First-principles data

cubic HfRuSb (F-43m, No. 216) / r2SCAN / elastic stiffness C11: 238 GPa / elastic stiffness C12: 112 GPa / elastic stiffness C44: 44.8 GPa
PrCr2B6 (Immm) / r2SCAN / elastic stiffness C44: 212 GPa / elastic stiffness C55: 203 GPa / elastic stiffness C66: 204 GPa
CsClO4 (Pnma) / r2SCAN / elastic stiffness C11: 24.9 GPa / elastic stiffness C12: 16.7 GPa / elastic stiffness C13: 8.2 GPa / elastic stiffness C22: 20.8 GPa / elastic stiffness C23: 9.1 GPa / elastic stiffness C33: 24.3 GPa
RhTeCl (C2/m) / r2SCAN+rVV10 / elastic stiffness C46: -4.5 GPa
C11H11Br2N2Sb (P21/m) / r2SCAN+rVV10 / elastic stiffness C11: 17.0 GPa / elastic stiffness C12: 12.3 GPa / elastic stiffness C13: 10.2 GPa / elastic stiffness C22: 30.3 GPa / elastic stiffness C23: 6.6 GPa / elastic stiffness C33: 18.9 GPa
orthorhombic La₆PN₄ (Cmcm, No. 63) / r2SCAN / elastic stiffness C11: 163 GPa / elastic stiffness C12: 53.2 GPa / elastic stiffness C13: 52.8 GPa / elastic stiffness C22: 142 GPa / elastic stiffness C23: 60.3 GPa / elastic stiffness C33: 124 GPa
triclinic BaP₁₅ (P-1, No. 2) / r2SCAN+rVV10 / elastic stiffness C11: 45.8 GPa / elastic stiffness C12: 30.8 GPa / elastic stiffness C13: 18.1 GPa / elastic stiffness C22: 122 GPa / elastic stiffness C23: 14.9 GPa / elastic stiffness C33: 37.0 GPa
orthorhombic Mn₂InO₅ (Cmcm, No. 63) / r2SCAN+U / elastic stiffness C11: 241 GPa / elastic stiffness C12: 115 GPa / elastic stiffness C13: 96.1 GPa / elastic stiffness C22: 221 GPa / elastic stiffness C23: 107 GPa / elastic stiffness C33: 277 GPa
monoclinic Zn₂In₃Ga₄ (C2/m, No. 12) / r2SCAN / elastic stiffness C11: 57.4 GPa / elastic stiffness C12: 51.5 GPa / elastic stiffness C13: 50.1 GPa / elastic stiffness C22: 68.8 GPa / elastic stiffness C23: 32.1 GPa / elastic stiffness C33: 76.9 GPa
Au2(Se6)(AsF6)2 (P-1) / r2SCAN+rVV10 / elastic stiffness C45: -5.9 GPa / elastic stiffness C46: 1.0 GPa / elastic stiffness C56: 3.0 GPa
Ti3Cu2In2 (Cmmm) / r2SCAN / elastic stiffness C44: 37.2 GPa / elastic stiffness C55: 55.4 GPa / elastic stiffness C66: 71.6 GPa
Sr3CuTa2O9 (C2/m) / r2SCAN (remark: elastically unstable) / elastic stiffness C11: 291 GPa / elastic stiffness C12: 95.3 GPa / elastic stiffness C13: 107 GPa / elastic stiffness C22: 249 GPa / elastic stiffness C23: 94.3 GPa / elastic stiffness C33: 284 GPa
monoclinic ordered Ba₀.₅Sr₂.₅As₂ (C2/m, No. 12) / r2SCAN+rVV10 / elastic stiffness C46: 0.2 GPa
triclinic LiLa₅Si₄ON₁₀ (P1, No. 1) / r2SCAN / elastic stiffness C24: 15.6 GPa / elastic stiffness C25: 20.1 GPa / elastic stiffness C26: -6.1 GPa / elastic stiffness C34: -22.2 GPa / elastic stiffness C35: 9.7 GPa / elastic stiffness C36: -8.9 GPa
orthorhombic ZrNiSb (Pnma, No. 62) / r2SCAN / elastic stiffness C11: 212 GPa / elastic stiffness C12: 109 GPa / elastic stiffness C13: 90.7 GPa / elastic stiffness C22: 211 GPa / elastic stiffness C23: 136 GPa / elastic stiffness C33: 214 GPa
Cu2InRuO6 (P-1) / r2SCAN / elastic stiffness C44: 57.5 GPa / elastic stiffness C55: 54.4 GPa / elastic stiffness C66: 42.8 GPa / elastic stiffness C14: -2.7 GPa / elastic stiffness C15: -27.1 GPa / elastic stiffness C16: -23.5 GPa
orthorhombic LiNH₂SO₃ (Pca2₁, No. 29) / r2SCAN / elastic stiffness C11: 46.2 GPa / elastic stiffness C12: 2.8 GPa / elastic stiffness C13: -1.4 GPa / elastic stiffness C22: 37.8 GPa / elastic stiffness C23: 2.0 GPa / elastic stiffness C33: 45.1 GPa
monoclinic Ca₂ZrTiO₆ (P2₁/c, No. 14) / r2SCAN / elastic stiffness C11: 289 GPa / elastic stiffness C12: 129 GPa / elastic stiffness C13: 99.4 GPa / elastic stiffness C22: 316 GPa / elastic stiffness C23: 100 GPa / elastic stiffness C33: 321 GPa
orthorhombic La₂Ni₂Al (Immm, No. 71) / r2SCAN / elastic stiffness C11: 121 GPa / elastic stiffness C12: 47.5 GPa / elastic stiffness C13: 71.5 GPa / elastic stiffness C22: 104 GPa / elastic stiffness C23: 50.0 GPa / elastic stiffness C33: 102 GPa
triclinic C₂₆H₃₂N₂ (P-1, No. 2) / r2SCAN+rVV10 / elastic stiffness C24: 1.6 GPa / elastic stiffness C25: 1.0 GPa / elastic stiffness C26: -5.1 GPa / elastic stiffness C34: 1.4 GPa / elastic stiffness C35: -1.3 GPa / elastic stiffness C36: -2.0 GPa
tetragonal La₂ScAg₂ (P4/mbm, No. 127) / r2SCAN / elastic stiffness C11: 62.8 GPa / elastic stiffness C12: 54.1 GPa / elastic stiffness C13: 46.3 GPa / elastic stiffness C33: 71.9 GPa / elastic stiffness C44: 22.2 GPa / elastic stiffness C66: 15.7 GPa
orthorhombic Y₂FeNi₉ (Cmmm, No. 65) / r2SCAN / elastic stiffness C11: 248 GPa / elastic stiffness C12: 112 GPa / elastic stiffness C13: 98.7 GPa / elastic stiffness C22: 261 GPa / elastic stiffness C23: 102 GPa / elastic stiffness C33: 307 GPa
Y3CoO6 (Cmc21) / r2SCAN+U / elastic stiffness C11: 249 GPa / elastic stiffness C12: 74.4 GPa / elastic stiffness C13: 91.0 GPa / elastic stiffness C22: 233 GPa / elastic stiffness C23: 84.7 GPa / elastic stiffness C33: 312 GPa
orthorhombic Ag₃B₅O₉ (P2₁2₁2₁, No. 19) / r2SCAN / elastic stiffness C11: 183 GPa / elastic stiffness C12: 64.6 GPa / elastic stiffness C13: 48.6 GPa / elastic stiffness C22: 141 GPa / elastic stiffness C23: 25.2 GPa / elastic stiffness C33: 144 GPa
orthorhombic LuRuB₂ (Pnma, No. 62) / r2SCAN / elastic stiffness C11: 352 GPa / elastic stiffness C12: 83.4 GPa / elastic stiffness C13: 134 GPa / elastic stiffness C22: 414 GPa / elastic stiffness C23: 154 GPa / elastic stiffness C33: 354 GPa
rhombohedral CaHfAsP (R3m, No. 160) / r2SCAN / elastic stiffness C11: 160 GPa / elastic stiffness C12: 39.4 GPa / elastic stiffness C13: 51.0 GPa / elastic stiffness C33: 146 GPa / elastic stiffness C44: 68.5 GPa / elastic stiffness C14: 20.1 GPa
monoclinic GaAl₂As₃ (Cc, No. 9) / r2SCAN / elastic stiffness C46: -12.8 GPa
monoclinic La₂IrCu (P2₁/m, No. 11) / r2SCAN / elastic stiffness C11: 80.4 GPa / elastic stiffness C12: 66.1 GPa / elastic stiffness C13: 50.0 GPa / elastic stiffness C22: 101 GPa / elastic stiffness C23: 65.8 GPa / elastic stiffness C33: 91.9 GPa
tetragonal Mg₅NiPd₄ (P4/mmm, No. 123) / r2SCAN / elastic stiffness C11: 146 GPa / elastic stiffness C12: 69.1 GPa / elastic stiffness C13: 94.6 GPa / elastic stiffness C33: 124 GPa / elastic stiffness C44: 69.0 GPa / elastic stiffness C66: 53.2 GPa
La3BiSb2 (Immm) / r2SCAN+rVV10 / elastic stiffness C44: 20.7 GPa / elastic stiffness C55: 60.7 GPa / elastic stiffness C66: 20.8 GPa
monoclinic RbLiMoO₄ (Cc, No. 9) / r2SCAN / elastic stiffness C46: 0.1 GPa
tetragonal Ca₂Cu₃AgAl₄ (P-4m2, No. 115) / r2SCAN / elastic stiffness C11: 108 GPa / elastic stiffness C12: 50.4 GPa / elastic stiffness C13: 65.5 GPa / elastic stiffness C33: 106 GPa / elastic stiffness C44: 33.9 GPa / elastic stiffness C66: 35.5 GPa